- monoclinic ZrTiTe3 (100) (space group P2_1/m, monoclinic), t_film = 13.5 Å: r2SCAN meta-GGA work function 5.0 eV
- Bi5SbS3Te6, 2D sheet: WC (remark: doubtful) ionization potential 5.1 eV
- tetragonal Zr4Ag (101) (space group I4/m, tetragonal), t_film = 10.7 Å: r2SCAN meta-GGA work function 3.4 eV
- orthorhombic Rb2PdSe2 (space group Immm, orthorhombic), neutral selenium self-interstitial (Se_i), 35-atom host supercell, chemical potentials taken from the elemental phases: rev-vdW-DF2 (remark: doubtful: it includes the strain energy of another functional's geometry) defect formation energy 0.9 eV
- monoclinic antimony selenide (space group P2_1/c, monoclinic), 2D sheet, 2-layer stack: rVV10 cleavage energy 0.5 J/m²
- Ca2Ti3O8 (space group C2/m), (110) surface, 15.7 Å film: HSE06 hybrid DFT surface energy 0.9 J/m²
- Ba3In2Ge4 (space group C2/m): r2SCAN+SOC density of states within about 0.2 eV of the Fermi level 0.099 states/eV per atom
- tetragonal Sc2Cu2Zn (100) (space group P4/mbm, tetragonal), t_film = 3.5 Å: mBEEF work function 3.4 eV
- monoclinic KNaZnO2 (space group C2/c, monoclinic), selenium at the oxygen position (Se_O), 25% Se-doped: HSE06 hybrid DFT computed widest gap near the Fermi level 2.888 eV, computed gap between filled and empty levels 2.888 eV
- MoSi2-type Ti2Pd, silver at the titanium position (Ag_Ti), 1 of 18 replaced: DFT (PBEsol) substitution energy 1.2 eV
- tetragonal AuAg15In4 (space group P4/mmm, tetragonal), neutral silver vacancy (V_Ag) (site 5 of 6), 40-atom host supercell, chemical potentials taken from the elemental phases: PET-OMAD-S (machine-learned potential) defect formation energy 0.8 eV
- tetragonal Li2AcBS4 (100) (space group I-42m, tetragonal), t_film = 15.8 Å: HSE06 hybrid DFT surface energy 0.7 J/m²
- A15 Mo3Ir: HSE06 hybrid DFT density of states within about 0.4 eV of the Fermi level 0.920 states/eV per atom
- KCuS (space group Pnma): vdW-DF2 computed widest gap near the Fermi level 1.804 eV, computed gap between filled and empty levels 1.804 eV
- Al25Te2P27 (space group Imm2), middle pair: r2SCAN meta-GGA (remark: doubtful) interaction energy of the pair (negative for attraction) -0.251 eV
- tetragonal TiPd3 (space group I4/mmm, tetragonal), neutral palladium vacancy (V_Pd) (site 2 of 2), 32-atom simulation cell: rMS-RPBEl density of states within about 0.4 eV of the Fermi level 0.618 states/eV per atom
- hexagonal LuTeH (11-20) (space group P-6m2, hexagonal), t_film = 7.7 Å: HSE06 hybrid DFT surface energy 0.7 J/m²
- triclinic Sr3Zn3Ga (space group P-1, triclinic): DFT (PBEsol) bulk modulus 34 GPa
- MgCu2SiS4 (space group Pmn21), Nb substituting for Cu, 1 in 8: DFT (PBEsol) net spin moment of the cell 4 μB, largest spin moment on one atom 1.715 μB
- tetragonal U2Ni2Sn (100) (space group P4/mbm, tetragonal), t_film = 10.0 Å: DFT-LDA (remark: doubtful: it includes the strain energy of another functional's geometry) surface energy 1.9 J/m²
- TaWCo3 (space group Cc): EAM (force field) (remark: doubtful: it relaxed to a cell whose proportions differ from the given one's by over 8%) volume 13 Å³ per atom
- tetragonal RbNaSe (100) (space group P4/nmm, tetragonal), t_film = 12.0 Å: DFT (PBEsol) surface energy 0.4 J/m²
- tetragonal Lu2Ni2In (100) (space group P4/mbm, tetragonal), t_film = 7.2 Å: HISS+SOC work function 3.3 eV
- 1T-TaS2 (space group P-3m1): r2SCAN+D3(BJ) density of states within about 0.2 eV of the Fermi level 0.509 states/eV per atom, mean Fermi velocity 5.263 10⁵ m/s
- hexagonal TiNbGaC (space group P6_3mc, hexagonal), neutral gallium vacancy (V_Ga), 32-atom host supercell, chemical potentials taken from the elemental phases: r2SCAN meta-GGA defect formation energy 2.9 eV
- Mo2Pd3, film with its surfaces parallel to the (001) planes, film thickness ~10 Å, {100}-oriented with respect to the parent cubic axes, Ni in place of the outermost Pd: vdW-DF3-opt1 computed band gap 0.0 eV
- tetragonal NaBe4As3 (space group P4/mmm, tetragonal), lithium at the sodium position (Li_Na), 1 of 8 replaced: HSE06 hybrid DFT computed widest gap near the Fermi level 0.716 eV, computed gap between filled and empty levels 0.716 eV
- monoclinic CdZnGe2O6 (001) (space group C2/c, monoclinic), t_film = 10.6 Å: r2SCAN meta-GGA ionization potential 7.1 eV
- orthorhombic LiCaBi (100) (space group Pnma, orthorhombic), t_film = 3.8 Å: DFT (PBEsol) electron affinity 2.0 eV
- rhombohedral W2MoSi5C8 (space group R3m, rhombohedral), nitrogen at the carbon position (N_C) (site 7 of 8), 12.5% N-doped: HSE06 hybrid DFT density of states within about 0.4 eV of the Fermi level 0.291 states/eV per atom
- hexagonal Au2SnBi (11-20) (space group P-6m2, hexagonal), t_film = 6.7 Å: HSE06 hybrid DFT density of states within about 0.2 eV of the Fermi level 0.428 states/eV per atom
- rhombohedral Ba2MgAu6Si (space group R-3m, rhombohedral): r2SCAN+SOC (remark: doubtful) density of states within about 0.2 eV of the Fermi level 0.352 states/eV per atom